DFT results

* HfW2C2 (C2/m, No. 12): rVV10 density of states within about 0.4 eV of the Fermi energy 0.421 states/eV per atom
* Cu3Ga (Pm-3m, No. 221): PBEsol+D3(BJ) density of states within about 0.4 eV of the Fermi energy 0.297 states/eV per atom
* In4AlAs2NSb2 (Cm, No. 8): PBEsol density of states within about 0.4 eV of the Fermi energy 0.140 states/eV per atom
* CaAg2In (I4/mmm): optB88-vdW density of states within about 0.4 eV of the Fermi energy 0.426 states/eV per atom
* Fe6AlGaSi4 (I4/mmm, No. 139), uniaxial [001] strain of -1.5%: rSCAN density of states within about 0.4 eV of the Fermi energy 0.571 states/eV per atom
* BaAlGa2Si (I4mm, No. 107): MS2 density of states within about 0.4 eV of the Fermi energy 0.275 states/eV per atom
* Nb3Se (Pm-3n): LDA density of states within about 0.4 eV of the Fermi energy 0.563 states/eV per atom
* FePtNi10 (C2/m, No. 12): PBEsol density of states within about 0.4 eV of the Fermi energy 1.263 states/eV per atom, spin polarisation in the vicinity of the Fermi level -58.03 %, G_VRH 105.0 GPa, Hill Young's modulus E_H 273.6 GPa, ω_max(Γ) of the simulation cell 298.9 1/cm, largest local magnetic moment (spin contribution) 2.925 Bohr magnetons
* GeSe (Cmc2_1, No. 36): SCAN+rVV10 density of states within about 0.4 eV of the Fermi energy 0.088 states/eV per atom
* LaFe2C2 (Fmmm, No. 69): HSEsol density of states within about 0.4 eV of the Fermi energy 0.321 states/eV per atom
* BeZn2Ge3As6 (C2): optPBE-vdW density of states within about 0.4 eV of the Fermi energy 0.097 states/eV per atom
* ScCoIr2B2 (Cccm, No. 66): r2SCAN density of states within about 0.4 eV of the Fermi energy 0.400 states/eV per atom